DFT results

Within HSE06, RbMgH2F [#123] is found to have a cell volume per atom of 13.8 Å^3/atom.
Within PET-OMAD-S (machine-learned potential), Cs2PdTe2 [#71] is found to have a cell volume per atom of 37.1 Å^3/atom.
K4H2ClBr [#10] (under biaxial strain of -1.5% in the (001) plane) was studied in r²SCAN+D4, where its cell volume per atom equals 27.6 Å^3/atom.
Within LDA, KHClI [#6] is found to have a cell volume per atom of 32.3 Å^3/atom.
NbPd2Zn3 [#99] was studied in MACE-MPA-0 (machine-learned potential), where its cell volume per atom equals 15.2 Å^3/atom.
Within HSE06, Y3AlN [#221] (under biaxial strain of -1.6% in the (111) plane) is found to have a cell volume per atom of 21.0 Å^3/atom.
BeCdGeS3O [P1] was studied in PBEsol, where its cell volume per atom equals 18.3 Å^3/atom.
Within r2SCAN, ordered In0.8Al0.2Sb0.6As0.4 [#44] is found to have a cell volume per atom of 31.2 Å^3/atom.